Simulation summary

We ran r²SCAN on trigonal Na$_3$Si$_2$B$_6$ (space group P$\bar{3}$m1) and found that its shear modulus μ is 53 GPa and its Young's modulus E is 127 GPa.
When monoclinic NaNi$_2$AlO$_6$ (space group C2/m) is calculated with r²SCAN, the magnetic moment per atom is 0.00 μ_B/atom.
We ran r²SCAN on cubic TmCu4Cd (space group F-43m) and found that its {100} Wulff area fraction is 4 %.
When tetragonal CsScO$_2$ (space group I$\bar{4}$2d) is calculated with r²SCAN, the theoretical density is 4.21 g cm⁻³ and the cohesive energy per atom is 5.51 eV per atom.
When the (0001) surface of ZnWN2 (space group P63/mmc) is calculated with r²SCAN, the surface formation energy is 1.60 J/m2.
We ran r²SCAN on Ti2Nb2SiB6 (space group P-6m2) and found that its theoretical density is 5.60 g cm⁻³, its decomposition energy ΔE$_d$ (compound minus competing phases) is 50 meV atom⁻¹, its cohesive energy per atom is 6.72 eV per atom and its DOS at the Fermi level is 0.35 per eV per atom.
We ran r²SCAN+rVV10 on the (01$\bar{1}$1) facet of hexagonal lanthanum oxide (space group P$\bar{3}$m1) and found that its ionization potential is 5.04 eV.
We ran the study of a defect (r²SCAN, along one configuration coordinate) on a Li dopant on a Mg site in hexagonal KMg$_3$AsTe$_2$ (space group P6$_3$/mmc) and found that its room-temperature linewidth of the acceptor emission band is 0.30 eV and its Huang-Rhys factor of the defect is 9.3.